Relaxed structures from a DFT study of randomly placed Ir atoms on Cu sites in Cu (Fm-3m); 2.9 per 100 lattice sites

They can include metastable forms, forms that only their symmetry keeps from distorting, and reference structures, such as a clean host or a free molecule. Many lattices were held, and may come from another functional. Learned potentials proposed many of the starting structures, and made any amorphous part.

A periodic cell (202 Cu and 6 Ir atoms), relaxed in PBEsol with the lattice free:
208
Lattice="3.5633 -8.9397 8.9438 3.5612 -7.1505 -10.7305 12.4835 5.3703 0.0015" pbc="T T T"
Cu 5.306 -7.117 -8.906
Cu 7.134 -5.308 -8.898
Cu 10.708 -5.349 -8.929
Cu 8.924 -3.557 -8.931
Cu 16.054 -3.556 -8.92
Cu 12.47 -3.543 -8.932
Cu 14.268 -1.772 -8.929
Cu 12.475 -1.779 -7.154
Cu 14.254 0.011 -7.151
Cu 5.328 -8.947 -7.113
Cu 8.931 -8.949 -7.119
Cu 10.7 -7.151 -7.133
Cu 3.555 -7.148 -7.142
Cu 7.136 -7.122 -7.111
Cu 12.459 -5.362 -7.123
Cu 16.06 -5.373 -7.106
Cu 5.345 -5.346 -7.14
Cu 8.926 -5.347 -7.137
Cu 7.138 -3.556 -7.142
Cu 10.696 -3.565 -7.148
Cu 14.261 -3.559 -7.125
Cu 8.911 -10.735 -5.353
Cu 7.132 -8.948 -5.357
Cu 10.696 -8.942 -5.352
Cu 5.349 -7.154 -5.359
Cu 8.917 -7.15 -5.352
Cu 3.578 -5.368 -5.391
Cu 7.136 -5.356 -5.363
Cu 10.695 -5.364 -5.352
Cu 5.358 -3.57 -5.377
Cu 8.918 -3.572 -5.364
Cu 12.47 -3.579 -5.359
Cu 7.141 -1.779 -5.371
Cu 10.69 -1.787 -5.371
Cu 14.253 -1.803 -5.376
Cu 12.448 0.006 -5.391
Cu 5.344 -10.741 -5.34
Cu 12.477 -7.155 -5.345
Cu 16.038 -7.156 -5.346
Cu 14.257 -5.363 -5.35
Cu 16.044 -3.576 -5.348
Cu 8.91 -12.507 -3.572
Cu 7.131 -10.731 -3.569
Cu 10.691 -10.723 -3.571
Cu 14.264 -10.715 -3.57
Cu 5.351 -8.945 -3.573
Cu 8.909 -8.94 -3.575
Cu 12.478 -8.941 -3.565
Cu 16.045 -8.935 -3.566
Cu 3.584 -7.173 -3.574
Cu 7.13 -7.158 -3.581
Cu 10.696 -7.154 -3.568
Cu 14.26 -7.15 -3.568
Cu 17.82 -7.145 -3.563
Cu 5.36 -5.372 -3.587
Cu 8.912 -5.37 -3.574
Cu 12.478 -5.362 -3.571
Cu 16.039 -5.359 -3.568
Cu 3.582 -3.592 -3.623
Cu 7.142 -3.578 -3.586
Cu 10.689 -3.581 -3.575
Cu 14.257 -3.577 -3.572
Cu 5.369 -1.79 -3.613
Cu 8.919 -1.79 -3.588
Cu 12.452 -1.811 -3.578
Cu 7.145 -0.003 -3.609
Cu 10.693 0 -3.584
Ir 14.249 -0.002 -3.585
Cu 12.442 1.811 -3.588
Cu 7.115 -16.07 -1.778
Cu 8.9 -14.274 -1.779
Cu 7.125 -12.508 -1.781
Cu 10.691 -12.499 -1.78
Cu 14.261 -12.48 -1.766
Cu 5.344 -10.728 -1.785
Cu 8.911 -10.725 -1.782
Cu 12.473 -10.716 -1.78
Cu 16.049 -10.704 -1.778
Cu 7.132 -8.941 -1.786
Cu 10.691 -8.938 -1.786
Cu 14.259 -8.933 -1.782
Cu 17.826 -8.923 -1.776
Cu 5.356 -7.158 -1.789
Cu 8.912 -7.157 -1.788
Cu 12.476 -7.147 -1.787
Cu 16.042 -7.145 -1.781
Cu 3.586 -5.373 -1.78
Cu 7.134 -5.376 -1.794
Cu 10.691 -5.365 -1.788
Cu 14.26 -5.36 -1.784
Cu 1.753 -3.582 -1.787
Cu 5.375 -3.6 -1.802
Cu 8.908 -3.583 -1.793
Cu 12.473 -3.585 -1.785
Cu 16.048 -3.575 -1.786
Ir 3.567 -1.796 -1.824
Cu 7.145 -1.791 -1.804
Cu 10.685 -1.802 -1.789
Cu 14.257 -1.809 -1.772
Cu 5.37 0.016 -1.82
Cu 8.935 -0.017 -1.8
Cu 12.443 -0.008 -1.778
Cu 10.688 1.799 -1.793
Cu 12.464 3.592 -1.802
Cu 7.113 -14.286 0.016
Cu 8.904 -12.5 0.01
Cu 7.126 -10.719 0.001
Cu 10.695 -10.723 0.008
Cu 14.261 -10.711 0.005
Cu 5.346 -8.937 -0.002
Cu 8.915 -8.939 0.004
Cu 12.473 -8.93 -0.002
Cu 16.047 -8.929 0.006
Cu 3.565 -7.152 -0.003
Cu 7.138 -7.158 0.003
Cu 10.695 -7.15 -0.003
Cu 14.257 -7.144 -0.003
Cu 17.823 -7.134 0.008
Cu 5.36 -5.378 0
Cu 8.919 -5.371 -0.003
Cu 12.473 -5.361 -0.001
Cu 16.043 -5.353 -0.002
Cu 3.565 -3.633 0.003
Cu 7.148 -3.596 -0.003
Cu 10.688 -3.578 0.001
Cu 14.261 -3.574 -0.001
Cu 1.712 -1.812 0.002
Cu 5.421 -1.823 0.005
Cu 8.901 -1.802 -0.001
Cu 12.472 -1.799 0
Ir 3.56 0.008 0.013
Cu 7.146 -0.007 0.012
Cu 10.686 -0.027 -0.013
Cu 14.256 -0.013 -0.004
Cu 5.348 1.813 0.02
Cu 8.921 1.802 0.004
Cu 12.478 1.777 -0.018
Cu 10.713 3.609 -0.006
Cu 7.122 -12.503 1.79
Cu 5.342 -10.718 1.784
Cu 8.91 -10.719 1.79
Cu 12.481 -10.717 1.789
Cu 7.128 -8.933 1.787
Cu 10.7 -8.933 1.787
Cu 14.256 -8.928 1.78
Cu 5.344 -7.149 1.782
Cu 8.92 -7.148 1.787
Cu 12.475 -7.142 1.783
Cu 16.037 -7.136 1.776
Cu 3.557 -5.373 1.791
Cu 7.139 -5.366 1.788
Cu 10.697 -5.358 1.786
Cu 14.258 -5.351 1.778
Cu 1.758 -3.609 1.805
Cu 5.367 -3.608 1.805
Cu 8.915 -3.576 1.789
Cu 12.475 -3.566 1.782
Cu 16.044 -3.565 1.781
Ir 3.565 -1.809 1.835
Cu 7.141 -1.798 1.802
Cu 10.688 -1.79 1.79
Cu 14.264 -1.787 1.783
Cu 5.396 0.027 1.825
Cu 8.892 -0.023 1.801
Cu 12.496 -0.028 1.794
Ir 10.703 1.783 1.804
Cu 17.81 -7.125 3.549
Cu 7.126 -10.719 3.567
Cu 5.336 -8.931 3.562
Cu 8.918 -8.931 3.56
Cu 12.488 -8.931 3.566
Cu 3.561 -7.148 3.572
Cu 7.128 -7.143 3.563
Cu 10.705 -7.14 3.569
Cu 14.257 -7.137 3.56
Cu 5.348 -5.372 3.578
Cu 8.92 -5.353 3.566
Cu 12.483 -5.345 3.562
Cu 16.035 -5.344 3.563
Cu 3.56 -3.626 3.625
Cu 7.14 -3.581 3.583
Cu 10.698 -3.562 3.57
Cu 14.26 -3.561 3.566
Cu 8.912 -1.794 3.591
Cu 12.478 -1.789 3.581
Cu 10.693 -0.024 3.609
Cu 14.261 -0.014 3.594
Cu 5.318 -10.721 5.335
Cu 7.123 -8.909 5.32
Cu 8.899 -7.13 5.325
Cu 12.51 -7.135 5.336
Cu 10.707 -5.324 5.336
Cu 5.343 -7.138 5.353
Cu 3.563 -5.379 5.384
Cu 7.129 -5.348 5.352
Cu 14.264 -5.341 5.354
Cu 8.917 -3.568 5.368
Cu 12.487 -3.556 5.362
Cu 16.037 -3.554 5.354
Cu 10.697 -1.791 5.378
Cu 14.26 -1.78 5.369
Cu 5.304 -8.904 7.131
Cu 7.13 -7.101 7.121
Ir 10.714 -7.122 7.137
Cu 8.902 -5.328 7.15
Cu 3.555 -7.137 7.161
Cu 12.512 -5.315 7.152
Cu 14.274 -3.552 7.157

A periodic cell (202 Cu and 6 Ir atoms), relaxed in PBEsol with the lattice free:
208
Lattice="3.5593 -7.1535 -10.7236 -10.7153 3.561 -7.1511 7.1472 10.724 -3.5607" pbc="T T T"
Cu -0.009 7.127 -21.43
Cu -3.576 1.768 -19.646
Cu -1.809 3.565 -19.639
Cu -0.02 5.354 -19.639
Cu -5.378 -1.801 -17.865
Cu -3.587 -0.02 -17.858
Cu -3.589 3.557 -17.862
Cu -1.804 5.35 -17.859
Cu -0.018 7.135 -17.855
Cu -1.814 1.771 -17.85
Cu -0.024 3.567 -17.847
Cu 1.77 5.351 -17.848
Cu -5.384 -3.592 -16.077
Cu -7.161 -1.808 -16.085
Cu -3.595 -1.799 -16.069
Cu -5.375 -0.018 -16.08
Cu -1.807 -0.016 -16.068
Cu -3.592 1.769 -16.077
Cu -0.014 1.772 -16.077
Cu 3.576 1.773 -16.071
Cu -1.805 3.56 -16.08
Cu 1.781 3.561 -16.078
Cu 5.359 3.563 -16.072
Cu -3.591 5.345 -16.086
Cu -0.018 5.347 -16.08
Cu 3.577 5.351 -16.081
Cu -1.805 7.134 -16.078
Cu 1.777 7.132 -16.079
Cu -0.022 8.921 -16.085
Cu -3.586 -3.587 -14.29
Cu -0.004 -3.578 -14.283
Cu -5.378 -1.806 -14.3
Cu -1.793 -1.792 -14.293
Cu 1.785 -1.787 -14.286
Cu -7.162 -0.019 -14.307
Cu -3.588 -0.009 -14.297
Cu 0 -0.002 -14.298
Cu 3.569 -0.008 -14.288
Cu -5.378 1.772 -14.31
Cu -1.796 1.778 -14.306
Cu 1.788 1.779 -14.302
Cu 5.359 1.775 -14.287
Cu -3.593 3.557 -14.309
Cu -0.006 3.556 -14.307
Cu 3.579 3.557 -14.298
Cu 7.139 3.567 -14.283
Cu -1.806 5.341 -14.306
Cu 1.79 5.326 -14.323
Cu 5.364 5.349 -14.292
Cu -3.588 7.129 -14.301
Cu -0.026 7.13 -14.318
Cu 3.603 7.135 -14.322
Cu -1.802 8.926 -14.298
Cu 1.765 8.928 -14.315
Cu -0.005 -5.375 -12.508
Cu -1.78 -3.589 -12.523
Cu 1.78 -3.579 -12.499
Cu -3.575 -1.813 -12.539
Cu 0.005 -1.789 -12.512
Cu 3.565 -1.787 -12.499
Cu -5.389 -0.012 -12.538
Cu -1.764 0.004 -12.537
Cu 1.781 -0.001 -12.506
Cu 5.354 -0.005 -12.502
Cu -7.158 1.772 -12.524
Cu -3.586 1.801 -12.538
Cu 0.009 1.788 -12.521
Cu 3.569 1.779 -12.508
Cu 7.134 1.784 -12.497
Cu -5.379 3.563 -12.522
Cu -1.794 3.562 -12.527
Cu 1.793 3.561 -12.518
Cu 5.358 3.564 -12.505
Cu 8.917 3.572 -12.495
Cu -3.59 5.332 -12.526
Cu -0.018 5.32 -12.526
Cu 3.599 5.33 -12.51
Cu 7.138 5.355 -12.502
Cu -5.377 7.129 -12.519
Cu -1.805 7.109 -12.54
Ir 1.797 7.128 -12.515
Cu 5.365 7.134 -12.503
Cu -3.599 8.924 -12.525
Cu -0.018 8.936 -12.523
Cu -1.798 10.743 -12.537
Cu 1.779 -5.373 -10.723
Cu -0.003 -3.587 -10.727
Cu 3.558 -3.578 -10.719
Cu -1.76 -1.812 -10.739
Cu 1.775 -1.79 -10.724
Cu 5.348 -1.794 -10.715
Cu -7.159 -0.009 -10.743
Ir -3.564 -0.001 -10.74
Cu 0 0.003 -10.726
Cu 3.566 -0.004 -10.723
Cu -8.937 1.779 -10.738
Cu -5.39 1.796 -10.732
Cu -1.765 1.812 -10.727
Cu 1.784 1.784 -10.723
Cu 5.352 1.78 -10.721
Cu -7.157 3.561 -10.728
Cu -3.589 3.564 -10.735
Cu 0.008 3.561 -10.726
Cu 3.577 3.559 -10.722
Cu 7.133 3.572 -10.715
Cu -5.384 5.337 -10.73
Cu -1.799 5.311 -10.748
Cu 1.799 5.326 -10.708
Cu 5.361 5.354 -10.712
Cu 8.915 5.358 -10.716
Cu -3.632 7.101 -10.744
Cu 0.016 7.11 -10.722
Cu 3.595 7.142 -10.696
Cu 7.142 7.141 -10.713
Cu -5.363 8.924 -10.714
Ir -1.806 8.936 -10.714
Cu 1.79 8.944 -10.695
Cu -3.596 10.733 -10.711
Cu -0.012 10.719 -10.705
Cu -1.794 12.499 -10.704
Cu -7.172 1.785 -8.953
Cu 1.776 -3.584 -8.942
Cu -3.547 -1.798 -8.929
Cu 0.001 -1.799 -8.942
Cu 3.556 -1.793 -8.942
Cu -5.379 -0.017 -8.942
Cu -1.759 -0.007 -8.927
Cu 1.778 -0.004 -8.945
Cu 5.343 -0.005 -8.939
Cu -3.555 1.808 -8.937
Cu 0.004 1.791 -8.934
Cu 3.57 1.78 -8.94
Cu -8.936 3.56 -8.928
Cu -5.374 3.587 -8.946
Cu -1.781 3.58 -8.935
Cu 1.796 3.568 -8.936
Cu 5.351 3.571 -8.934
Cu -3.601 5.332 -8.93
Cu 0.023 5.334 -8.924
Cu -7.15 5.354 -8.924
Cu 3.577 5.355 -8.928
Cu 7.136 5.358 -8.925
Cu -5.369 7.128 -8.919
Ir -1.796 7.121 -8.916
Cu 1.796 7.139 -8.924
Cu 5.36 7.146 -8.924
Cu -3.626 8.943 -8.893
Cu 0.039 8.947 -8.886
Cu 3.576 8.924 -8.918
Cu -1.799 10.744 -8.885
Cu 1.804 10.703 -8.894
Cu -0.017 12.509 -8.891
Cu 1.777 -1.798 -7.157
Cu 0 -0.02 -7.167
Cu 3.564 -0.008 -7.159
Cu -1.8 1.792 -7.16
Cu 1.807 1.785 -7.167
Cu 5.341 1.782 -7.153
Cu 0.011 3.586 -7.156
Cu 3.574 3.572 -7.15
Cu -1.777 -1.802 -7.147
Cu -3.55 -0.024 -7.148
Ir -5.361 1.791 -7.136
Cu -7.176 3.583 -7.132
Cu -3.553 3.598 -7.134
Cu -5.374 5.349 -7.127
Cu -1.779 5.329 -7.097
Cu 1.803 5.359 -7.139
Cu 5.354 5.361 -7.145
Cu -3.599 7.129 -7.11
Cu 0.026 7.134 -7.116
Cu 3.575 7.143 -7.139
Cu 7.133 7.153 -7.146
Cu -1.786 8.943 -7.102
Cu 1.804 8.926 -7.124
Cu 5.357 8.93 -7.132
Cu 0.01 10.722 -7.119
Cu 3.582 10.714 -7.122
Cu 1.773 -3.576 -5.368
Cu -0.002 -1.793 -5.363
Cu -1.8 -0.028 -5.358
Cu 1.801 -0.02 -5.37
Ir 0.005 1.786 -5.353
Cu 3.563 1.785 -5.365
Cu 1.816 3.595 -5.351
Cu 3.582 5.363 -5.35
Cu 5.351 7.152 -5.353
Cu -3.546 1.785 -5.335
Cu -5.355 3.589 -5.327
Cu -1.791 3.586 -5.331
Cu -3.571 5.362 -5.338
Cu 0.019 5.357 -5.339
Cu -1.774 7.139 -5.349
Cu 1.8 7.138 -5.342
Cu 3.58 8.93 -5.342
Cu 7.14 8.94 -5.345
Cu 5.363 10.716 -5.336
Cu 0 -0.021 -3.552
Cu -5.345 1.78 -3.569
Cu 3.581 3.577 -3.561
Cu 1.801 5.364 -3.554
Cu 3.582 7.147 -3.558
Cu 5.356 8.938 -3.555
Cu -1.797 1.779 -3.541
Cu 1.808 1.79 -3.545
Cu 0.012 3.592 -3.537
Cu 0.003 1.784 -1.775
Cu 1.791 3.579 -1.769

A periodic cell (202 Cu and 6 Ir atoms), relaxed in PBEsol with the lattice free:
208
Lattice="-0.0046 7.1157 10.6789 -0.0015 -10.6693 7.1164 14.4272 -0.0013 -0.0052" pbc="T T T"
Cu 14.411 -1.782 1.73
Ir 3.635 -1.777 1.764
Cu 7.221 -1.776 1.773
Cu 10.797 -1.78 1.759
Cu 1.788 0.048 1.752
Cu 5.442 0.017 1.781
Cu 9.008 0.002 1.777
Cu 12.609 0.021 1.755
Cu 1.814 -5.339 3.563
Cu 9.001 -5.337 3.556
Cu 12.609 -5.319 3.576
Cu 0 -3.592 3.567
Cu 3.637 -3.598 3.582
Cu 7.223 -3.559 3.56
Cu 10.785 -3.569 3.556
Ir 1.799 -1.778 3.574
Cu 5.449 -1.779 3.583
Cu 9.005 -1.776 3.558
Ir 12.603 -1.776 3.565
Cu 3.63 0.041 3.586
Cu 7.226 0.005 3.568
Cu 10.791 0.018 3.56
Cu 14.422 0.042 3.56
Cu 1.801 1.79 3.566
Cu 5.428 1.784 3.563
Cu 9.013 1.784 3.563
Cu 12.611 1.78 3.557
Cu 5.427 -7.113 5.339
Cu 9.009 -7.118 5.337
Cu 12.606 -7.108 5.338
Cu 7.219 -5.34 5.343
Cu 10.8 -5.339 5.345
Cu 5.43 -3.562 5.35
Cu 9.007 -3.561 5.343
Cu 7.222 -1.779 5.344
Cu 9.011 0.003 5.346
Cu 7.219 1.782 5.341
Cu 10.809 1.783 5.341
Cu 5.419 3.554 5.343
Cu 12.608 3.553 5.341
Cu 1.807 -7.081 5.37
Cu 3.623 -5.341 5.357
Cu 14.42 -5.338 5.356
Cu 1.809 -3.578 5.366
Cu 12.604 -3.58 5.365
Cu 3.635 -1.776 5.369
Cu 10.79 -1.78 5.359
Cu 14.41 -1.779 5.391
Cu 1.805 0.025 5.366
Cu 5.427 0.008 5.35
Cu 12.607 0.024 5.366
Cu 3.615 1.786 5.357
Cu 14.416 1.786 5.351
Cu 1.802 3.539 5.368
Cu 7.223 -10.662 7.109
Cu 1.802 -8.884 7.1
Cu 5.427 -8.885 7.113
Cu 9.013 -8.89 7.113
Cu 12.604 -8.885 7.107
Cu 3.623 -7.118 7.121
Cu 7.218 -7.113 7.119
Cu 10.807 -7.114 7.112
Cu 14.413 -7.114 7.11
Cu 1.806 -5.336 7.131
Cu 5.422 -5.339 7.122
Cu 9.011 -5.338 7.124
Cu 12.606 -5.345 7.118
Cu 3.618 -3.559 7.121
Cu 7.216 -3.561 7.123
Cu 10.804 -3.563 7.121
Cu 14.42 -3.565 7.121
Cu 1.806 -1.776 7.119
Cu 5.421 -1.779 7.119
Cu 9.008 -1.78 7.12
Cu 12.599 -1.778 7.132
Cu 3.617 0.005 7.122
Cu 7.214 0.003 7.12
Cu 10.807 0.005 7.126
Cu 14.419 0.009 7.128
Cu 1.803 1.78 7.129
Cu 5.418 1.784 7.119
Cu 9.012 1.783 7.114
Cu 12.609 1.786 7.126
Cu 3.613 3.564 7.129
Cu 7.217 3.559 7.115
Cu 10.809 3.561 7.117
Cu 14.416 3.561 7.125
Cu 3.619 -8.888 8.888
Cu 7.222 -8.887 8.896
Cu 10.804 -8.887 8.893
Cu 14.41 -8.883 8.88
Cu 1.803 -7.147 8.866
Cu 5.422 -7.12 8.897
Cu 9.014 -7.111 8.897
Cu 12.603 -7.119 8.892
Cu 3.63 -5.341 8.88
Cu 7.21 -5.339 8.902
Cu 10.813 -5.34 8.897
Cu 14.401 -5.348 8.875
Cu 5.417 -3.558 8.895
Cu 9.008 -3.565 8.898
Cu 12.609 -3.564 8.883
Cu 1.805 -3.536 8.878
Cu 3.615 -1.773 8.89
Cu 7.212 -1.781 8.895
Cu 10.799 -1.785 8.891
Cu 14.421 -1.779 8.88
Cu 1.807 -0.006 8.889
Cu 5.416 0.002 8.893
Cu 9.007 0.001 8.891
Cu 12.611 0.001 8.885
Cu -0.004 1.783 8.891
Cu 3.613 1.779 8.891
Cu 7.214 1.779 8.89
Cu 10.803 1.784 8.888
Cu 1.801 3.561 8.888
Cu 5.421 3.554 8.887
Cu 9.01 3.559 8.889
Cu 12.608 3.565 8.89
Cu 3.618 5.334 8.894
Cu 7.229 5.337 8.879
Cu 10.804 5.337 8.894
Cu 14.413 5.332 8.894
Cu 12.61 -1.8 10.643
Cu 0.007 -0.001 10.646
Cu 10.789 -0.003 10.647
Cu 12.606 1.8 10.637
Cu 1.784 5.336 10.647
Cu 5.451 5.341 10.64
Cu 3.626 -7.135 10.674
Cu 7.213 -7.109 10.677
Cu 10.815 -7.115 10.675
Cu 14.402 -7.139 10.673
Ir 1.802 -5.345 10.669
Cu 5.413 -5.338 10.678
Cu 9.013 -5.338 10.677
Cu 12.614 -5.338 10.672
Cu 7.208 -3.563 10.674
Cu 10.812 -3.566 10.669
Cu 3.628 -3.541 10.669
Cu 14.404 -3.549 10.659
Cu 1.809 -1.775 10.664
Cu 5.416 -1.776 10.67
Cu 9.002 -1.788 10.67
Cu 3.611 0.001 10.664
Cu 7.218 -0.002 10.67
Cu 1.809 1.778 10.65
Cu 5.42 1.771 10.665
Cu 9.004 1.782 10.665
Cu 3.62 3.546 10.65
Cu 7.216 3.554 10.663
Cu 10.8 3.563 10.663
Cu 14.416 3.552 10.65
Cu 9.005 5.339 10.671
Cu 12.604 5.332 10.666
Cu 10.818 -5.33 12.447
Cu 9.006 -3.56 12.449
Cu -0.005 -1.789 12.439
Cu 3.626 -1.767 12.437
Cu 7.208 -1.775 12.448
Cu 10.79 -1.802 12.447
Cu 1.809 0.024 12.432
Cu 5.417 0.007 12.446
Cu 9.006 -0.004 12.448
Ir 12.6 0.004 12.437
Cu 0.006 1.787 12.438
Cu 3.616 1.777 12.443
Cu 7.215 1.776 12.448
Cu 10.781 1.793 12.447
Cu 1.792 3.519 12.429
Cu 5.435 3.544 12.45
Cu 12.607 3.54 12.43
Cu 8.997 3.56 12.447
Cu 9.013 -7.106 12.454
Cu 3.628 -5.34 12.473
Cu 7.207 -5.332 12.455
Cu 14.399 -5.337 12.468
Cu 1.804 -3.557 12.456
Cu 5.417 -3.553 12.452
Cu 12.608 -3.559 12.452
Cu 1.801 -5.335 14.245
Cu 5.418 -5.332 14.237
Cu 9.018 -5.33 14.222
Cu 12.605 -5.333 14.234
Cu 3.628 -3.569 14.24
Cu 7.211 -3.551 14.227
Cu 10.808 -3.559 14.233
Cu 14.403 -3.57 14.239
Ir 1.807 -1.769 14.247
Cu 5.415 -1.771 14.227
Cu 9.007 -1.782 14.229
Cu 12.606 -1.794 14.247
Cu 3.629 0.03 14.237
Cu 7.213 -0.004 14.23
Cu 10.789 0.001 14.25
Cu 5.428 1.775 14.237
Cu 14.419 0.03 14.253
Cu 1.797 -3.575 16.029
Cu 9.009 -3.551 16.008
Cu 12.6 -3.56 16.016
Cu 5.424 -3.549 16.006
Cu 3.629 -1.769 16.029
Cu 7.212 -1.774 16.008
Cu 10.805 -1.776 16.012
Cu 14.398 -1.772 16.027
Cu 10.802 -3.554 17.789
Cu 3.619 -3.537 17.778
Cu 14.405 -3.548 17.779
